Computed values

[HSE06] La2Fe2CoPtB4 (space group C222): bulk modulus = 142 GPa